Computed values

Sc2InAl2N5 (Immm), at 6 GPa | PBEsol | average volume per atom 10.2 A^3/atom